Computed values

Calculations on the V_Ir (q = 0) defect in IrNb8 [Fmmm] (36-site supercell) with r2SCAN yield an average outward displacement of the defect's nearest neighbors of -0.067 Å and a maximum host-atom displacement of 0.085 Å. Calculations on PtAg [Pmmn] with PBEsol yield a lattice parameter a of 2.779 Å, a b-axis length of 4.701 Å and a length of lattice vector c of 4.830 Å. With PET-OMat-S (machine-learned potential), we obtain for a neutral Mg vacancy (site 4 of 5) in Mg15Bi [P-6m2] (32-atom cell, Bi-rich) a formation enthalpy of 0.45 eV. Calculations on Sn2NbTaZrHf [C2] with optPBE-vdW yield a theoretical band gap of 0.00 eV. Calculations on a neutral Y vacancy (next to 1 As, 2 P and 3 Se) in Y4AsPSe2 [P2/m] (32-atom cell) with HSE06 yield a D(E) averaged from about 0.4 eV below to about 0.4 eV above EF of 0.242 states/eV per atom. With HSE06, we obtain for the La_Nb defect in 211 MAX phase AlNb2C (site fraction 1/16) a D(E) averaged from about 0.4 eV below to about 0.4 eV above EF of 0.295 states/eV per atom. With PBEsol, we obtain for a neutral H interstitial in Hf2NbAl [Cmcm] (32-atom cell) a D(E) averaged from about 0.4 eV below to about 0.4 eV above EF of 0.901 states/eV per atom. With PBEsol, we obtain for a neutral La vacancy in La2Au4GaSi3 [P-4m2] (30-atom cell, from the pure elements) a formation enthalpy of 4.54 eV. With optB88-vdW, we obtain for Ta2ReS5Se [Cm] a D(E) averaged from about 0.4 eV below to about 0.4 eV above EF of 0.409 states/eV per atom. With TM, we obtain for the Zn_Si defect in Ba3SiO5 [I4/mcm] (site fraction 1/4) a net magnetic moment of the simulation cell (spin only) of 2 μB and a highest spin magnetic moment among all atomic sites of 0.214 μB. With r2SCAN+D3(BJ), we obtain for the Si_i (q = 0) defect in Sn4Ge9Si3 [P1] (32-atom supercell, elemental reference states) (remark: doubtful: it includes the strain energy of another functional's geometry) a formation enthalpy of 2.49 eV. Calculations on Nb substituting for Ti in Ti3Si [Pm-3n] (1 in 24) with vdW-DF-C09 yield a D(E) averaged from about 0.4 eV below to about 0.4 eV above EF of 1.400 states/eV per atom. Calculations on a (110)-oriented surface of Ru5GeSi4 [P4/mmm] (film 8.3 angstroms in thickness) with HSE06 yield a theoretical band gap of 0.00 eV. With r2SCAN, we obtain for Sn4Se4S [Cm] a heat of formation of -0.38 eV/atom. With HSEsol, we obtain for the V_Se (q = 0) defect (site 2 of 3) in Zn5HgS3Se3 [Pm] (24-site supercell) a theoretical widest DOS gap near the Fermi level EF of 1.856 eV and a theoretical ε(lowest unoccupied) − ε(highest occupied) of 1.856 eV. With PBEsol, we obtain for the Sb_Ge defect in MnSr2Ge2OS6 [P-42_1m] (site fraction 1/8) (remark: not the ground state) a net magnetic moment of the simulation cell (spin only) of 19 μB and a highest spin magnetic moment among all atomic sites of 4.053 μB. Calculations on a (100)-oriented surface of TaHfSi [P4/nmm] (film 7.6 angstroms in thickness) with r2SCAN yield an average nearest-neighbor distance of 2.688 Å, a geometric slab thickness excluding atomic radii of 5.818 Å and a shortest interatomic distance of 2.665 Å. Calculations on Zn substituting for Cu in KNa2Cu3P2 [R-3m] (1 in 12) with r2SCAN yield an energy of substitution of 0.54 eV. Calculations on the Pd_Au (q = 0) defect in Au2Pd7 [P-31m] (supercell of 27 atoms, under gold-rich conditions) with vdW-DF3-opt2 (remark: doubtful: it includes the strain energy of another functional's geometry) yield a formation enthalpy of 0.14 eV. With LDA, we obtain for the Cl_S defect (next to 3 Cu and 1 S) in Cu4NaS4 [P-3m1] (dopant: Cl, 25%) a D(E) averaged from about 0.4 eV below to about 0.4 eV above EF of 0.633 states/eV per atom. Calculations on CoMg3F8 [C2/m] with r2SCAN yield a net magnetization of 0.25 Bohr magnetons per atom. With PET-OMAD-S (machine-learned potential), we obtain for a (10-11)-oriented surface of Ga2LaSi2 [P-3m1] (film 13.0 angstroms in thickness) a surface formation energy of 0.78 J m⁻². With HISS, we obtain for the Mg_Al defect in A15 AlMo3 [Pm-3n] (site fraction 1/8) a D(E) averaged from about 0.4 eV below to about 0.4 eV above EF of 0.326 states/eV per atom. With r2SCAN, we obtain for a (110)-oriented surface of Mo3Nb [Fm-3m] (film 11.2 angstroms in thickness) an average nearest-neighbor distance of 2.687 Å, a geometric slab thickness excluding atomic radii of 8.990 Å and a shortest interatomic distance of 2.638 Å.